First-principles data

crystal, theory, transition-state Si–F bond length for the bond being broken [Å], "ν_imag of the transition state (magnitude, slab frozen) [1/cm]", Bader charge on the adsorbate in the transition state (net) [e], ΔE_ZPE‡ for the forward reaction [eV]
the reaction SiFCH3* → SiCH3* + F* on Si-terminated HfSi(210) (axes b < c < a), rev-vdW-DF2, 2.27, 125, -0.66, -0.02
SiFN(CH3)2* → SiN(CH3)2* + F* on the Si/Ti-terminated C54-TiSi2(131) surface (lattice parameters a < b < c), rev-vdW-DF2, 2.20, 143, -0.70, -0.01